Computed values

When Li2MgGa in Fm-3m is calculated with PBEsol, the formation energy is -0.21 eV per atom.
We ran PBEsol on Mg8SeSTe6 in Pm and found that its formation energy is -0.94 eV per atom.
We ran rMS-RPBEl on C15b HfNi5 and found that its formation energy is -0.34 eV per atom.
When Y2InAl in Amm2 is calculated with optB88-vdW (remark: doubtful: it includes the strain energy of another functional's geometry), the formation energy is -0.48 eV per atom.
We ran rVV10 on vacancy-ordered double perovskite Cs2ZrBr6 and found that its formation energy is -1.99 eV per atom. As measured, it has a formation enthalpy of -1665 kJ/mol, or -1.917 eV/atom (298 K).
When SbInSe2 in Cm is calculated with PBEsol (remark: doubtful: it relaxed to a cell whose proportions differ from the given one's by over 8%), the formation energy is -0.27 eV per atom.
When HfNbC2 in P4/mmm is calculated with PET-OMAD-S (machine-learned potential), the formation energy is -0.85 eV per atom.
When LiYSe2 in I4_1/amd is calculated with r2SCAN, the formation energy is -1.97 eV per atom.
We ran SOGGA on W2RhAl in I4/mmm and found that its formation energy is -0.17 eV per atom.
When MgHg2Se2Te in Cmc2_1 is calculated with PET-OMat-S (machine-learned potential), the formation energy is -0.51 eV per atom.
We ran vdW-DF3-opt1 on BiSbSe2Te in Cm and found that its formation energy is -0.28 eV per atom.
We ran SG4 on Lu2Sn in P63/mmc and found that its formation energy is -0.56 eV per atom.
We ran vdW-DF-cx on CsMgZnBO3Br2 in R3 and found that its formation energy is -2.18 eV per atom.
When SrAl2H2 in P-3m1 is calculated with r2SCAN-L, the formation energy is -0.40 eV per atom.
When Ta2Nb2AsP3 in Cm is calculated with r2SCAN+SOC, the formation energy is -0.97 eV per atom.
We ran HSE06 on LaSc4P4As in Imm2 and found that its formation energy is -1.63 eV per atom.
We ran r2SCAN on Ti3NbC4 in R-3m and found that its formation energy is -0.98 eV per atom.
We ran mBEEF on CaZnTa2N2O4 in I-42m and found that its formation energy is -2.00 eV per atom.
When Y2Pt2Cu in Immm is calculated with r2SCAN, the formation energy is -1.04 eV per atom.
We ran PBEsol on MnNiGa in I4mm and found that its formation energy is -0.16 eV per atom.
We ran OFR2 on HfZr3H8 in I4/mmm and found that its formation energy is -0.61 eV per atom.
When Mg2La2Ag3AuGa2 in C2 is calculated with SevenNet-0 (machine-learned potential), the formation energy is -0.39 eV per atom.
We ran r2SCAN+SOC on Hf2CS MAX phase in P6_3/mmc and found that its formation energy is -1.52 eV per atom.
When IrNiGe in P4/nmm is calculated with SevenNet-0 (machine-learned potential) (remark: doubtful: it relaxed to a cell whose proportions differ from the given one's by over 8%), the formation energy is -0.22 eV per atom.
We ran PBEsol on ScHfZn4 in P4/mmm and found that its formation energy is -0.21 eV per atom.
We ran PBEsol on Ba2NbSnO6 in Fm-3m and found that its formation energy is -2.57 eV per atom.
When Ag8B3C in Pm-3m is calculated with PBEsol, the formation energy is 0.92 eV per atom.
When Ti2NSb in P6_3/mmc is calculated with HSE06, the formation energy is -1.12 eV per atom.
We ran PBEsol on In5AlP6 in R3 (remark: doubtful: two programs disagree under PBEsol) and found that its formation energy is -0.26 eV per atom.
We ran PET-OMat-S (machine-learned potential) on RuNiCuGa in F-43m and found that its formation energy is -0.08 eV per atom.
When BaSnO3 in R-3c is calculated with PBEsol, the formation energy is -2.30 eV per atom.
When NbSe2Br2 in P-1 is calculated with r2SCAN+D3(BJ), the formation energy is -1.00 eV per atom.